{"formula": "Ir deposition on an Ir(111) substrate by thermal ALD with sequential exposures to IrH(PF3)4 and then NH3", "case": "doses: 10 Pa for 2 s then 100 Pa for 10 s, with 5 s purges", "xc": "a mean-field microkinetic model on optB88-vdW//rev-vdW-DF2 (worse than guessing on published processes)", "remark": "this model missed its lab check; no growth of Ir; that may be false, as this functional puts deposition too far uphill", "net Ir GPC at 300 °C [atoms/nm²]": 0.047, "net Ir GPC at 400 °C [atoms/nm²]": 0.059}